Calculated properties

- Fe4Co3NiSi16 in P4/mmm: DFT (r2SCAN) volume 12.7 Å³/atom
- hexagonal Ir2B in #194: DFT (r2SCAN) magnetic moment 0.00 μB/atom
- cubic Mg3Sc2Si3O12 in #230: DD-r²SCANH computed band gap 8.23 eV
- orthorhombic K2SnTe3 in #64: DFT (r2SCAN) bulk modulus 16 GPa
- orthorhombic ThCuAsSe in #62: DFT (r2SCAN) formation energy -1.16 eV/atom
- tetragonal Hf2NbFe in #129: DFT (r2SCAN) density 11.75 g/cm³, energy above competing phases 69 meV/atom, cohesive energy 5.98 eV/atom, states at Fermi level 0.87 per eV per atom
- K3Mg3Mn2Zn7SbP8 in Cm: DFT (r2SCAN) magnetic moment 0.00 μB/atom
- monoclinic NaOsSiO5 in #15: hybrid DFT (HSE06) volume 11.6 Å³/atom
- monoclinic Ca5Si6O17·5H2O in #8: r²SCAN+rVV10 magnetic moment 0.00 μB/atom
- triclinic Nb2VO5 in #2: r²SCAN+U magnetic moment 0.00 μB/atom
- tetragonal Ti4RuGe in #97: DFT (r2SCAN) volume 16.2 Å³/atom
- monoclinic Sr3MnO5 in #15: r²SCAN+U formation energy -2.77 eV/atom
- YFeSi2 in Cmcm: DFT-PBEsol bulk modulus 131 GPa
- tetragonal Nd2Pd3Sb4 in #129: r²SCAN+rVV10 volume 23.2 Å³/atom
- K2NaNi3O6 in P-1: DFT (r2SCAN) formation energy -1.32 eV/atom
- monoclinic CuAlSn2P4 in #7: r²SCAN+rVV10 formation energy -0.26 eV/atom
- TaVO5 in P4/n: the RPA on formation and cohesion (on r²SCAN's orbitals) formation energy by the RPA -2.63 eV per atom
- Ni5B3 in P-1: DFT (r2SCAN) density 8.04 g/cm³, energy above competing phases 1 meV/atom, cohesive energy 5.51 eV/atom, states at Fermi level 0.46 per eV per atom
- hexagonal Nb6Mn6Ge4BSb in #189: DFT (r2SCAN) density 7.97 g/cm³, energy above competing phases 43 meV/atom, cohesive energy 4.96 eV/atom, states at Fermi level 0.43 per eV per atom
- cubic Ca6NbO8 in #225: r²SCAN+DMFT at 600 K magnetic ions' share of the states at the poorer edge of the gap by DMFT, taken as 0 if there is no gap or a wide band sets it 76 %, quasiparticle weight by DMFT 0.00
- tetragonal LaV3O6 in #86: r²SCAN+U formation energy -2.83 eV/atom
- triclinic Hf2SnO5 in #2: r²SCAN+rVV10 density 8.01 g/cm³, energy above competing phases 178 meV/atom, cohesive energy 6.97 eV/atom
- CaPt3P2F2 in C2/m: DFT (r2SCAN) computed band gap 0.00 eV
- BiNiO2F in P4mm: r²SCAN+rVV10 formation energy -1.61 eV/atom